Computed values

(1 0 0)-oriented BiPd8Pt2 surface (C2/m), thickness t = 13.8 Å; hybrid DFT (HSE06); DOS within ~0.2 eV of EF: 0.624 states/eV per atom
(1 1 0)-oriented CuRhTi surface (I4mm), thickness t = 11.1 Å; hybrid DFT (HSE06); DOS within ~0.2 eV of EF: 0.411 states/eV per atom
YNi3Si2 (P63/mmc), La substituting for Y, 16.7% La; DFT (r2SCAN) (remark: doubtful: differences from other cells or methods may come from unequal k-meshes, smearings or other settings); DOS within ~0.4 eV of EF: 0.560 states/eV per atom
ordered FeSi4As1.5P2.5 (P1); PBEsol+U; calculated electronic band gap: 0.91 eV
Al2S3 (C2/m), (100) surface, 7.4 Å film; DFT (PBEsol); E_vac − E_CBM: 4.60 eV
Ca2NiSn2 (C2/m), arsenic substitutional on tin (AsSn) (9-fold site), site fraction 1/12; DFT (PBEsol); energy of substitution: -0.85 eV
Cs2P2Se6Zn (P-1); DFT (r2SCAN); lattice parameter a: 7.809 Å; unit-cell parameter b: 7.844 Å; lattice constant c: 12.78 Å
C2HfSi (P-4m2), gallium substitutional on silicon (GaSi), site fraction 1/8; DFT (r2SCAN); energy of substitution: 0.91 eV